| Formula | System | Theory | Remark | a_iso(⁷³Ge) [MHz] | ⁷³Ge dipolar hyperfine constant T (A∥ = a_iso + 2T) [MHz] |
|---|---|---|---|---|---|
| germanium-I | (N_Ge–Al_Ge) defect complex, at the measured lattice, charge -1, spin 1/2, about Cs symmetry, nucleus: Ge with 4 Ge at 2.45 Å, 6.2 Å from the atom with the most spin, mean of 2 alike | DD-PBE0 on HSE06 geometries | this charge is never the stable one; the isotropic part lacks core polarization | -10.1 | -1.03 |